## Ta$_{2}$VTiSi$_{4}$ [No. 25]
r2SCAN results
lattice constant a: 3.060 Å
lattice constant b: 8.025 Å
lattice constant c: 4.851 Å
density: 7.987 g/cm³
mean distance to the nearest neighbour: 2.585 Å
shortest distance from V to its first shell of neighbours: 2.547 Å

## AuAlS2 [R3m]
PBE results
formation energy: -0.4 eV/atom

## Au$_{2}$AgGe [No. 187]
r2SCAN results
density of states within about 0.2 eV of the Fermi level: 0.422 states/eV per atom
mean Fermi velocity: 8.710 10⁵ m/s

## VSnTe$_{4}$ [No. 156]
PBE+D3(BJ) results
density: 6.805 g/cm³
mean distance to the nearest neighbour: 2.832 Å
lattice constant a: 3.940 Å
lattice constant c: 12.35 Å
mean distance from the Te site to its 3 nearest neighbours: 2.835 Å

## barium hexafluorogermanate [No. 166]
PBE results
lattice constant a: 7.497 Å
lattice constant c: 7.219 Å
density: 4.592 g/cm³
mean distance to the nearest neighbour: 1.964 Å
shortest distance from F to its first shell of neighbours: 1.835 Å
longest distance from F to its first shell of neighbours: 1.835 Å
experiment: a = 7.3, c = 7.11 Å (BaSiF6 type), density 4.56 g/cm³

## ordered CdS$_{0.75}$Te$_{0.25}$ [No. 156]
r2SCAN results
remark: without LO-TO splitting
highest zone-center phonon frequency: 290 cm-1

## ordered Si$_{0.75}$Ge$_{0.25}$O$_{2}$ [No. 5]
r2SCAN results
theoretical smallest direct gap: 5.537 eV

## AuAlSe$_{2}$ [No. 194]
SevenNet-0 (machine-learned potential) results
formation energy: -0.6 eV/atom

## zinc-blende Sn$_{0.5}$Ge$_{0.5}$
LDA results
remark: doubtful
density of states within about 0.2 eV of the Fermi level: 0.020 states/eV per atom

## BaPbZr$_{2}$O$_{6}$ [No. 8]
mBJ results
remark: doubtful
hole mass (harmonic mean over directions): 1.918 m_e

## Zr$_{4}$CN$_{3}$ [No. 65], uniaxial strain ∥ [001]: -1%
PET-OMAD-S (machine-learned potential) results
energy relative to the unstrained cell: 1.296 meV/atom
uniaxial stress, positive in tension: -3.356 GPa

## cobalt aluminide [No. 221], using the RhAl cell parameters
MACE-MPA-0 (machine-learned potential) results
shear modulus (Hill average): 66.16 GPa
Young's modulus (Hill average): 153.2 GPa
elastic constant C11: 141.2 GPa
elastic constant C12: 41.28 GPa
elastic constant C44: 79.87 GPa
Poisson's ratio (Hill average): 0.158
experiment: unstrained CoAl (B2, Pm-3m): Young's modulus 294 GPa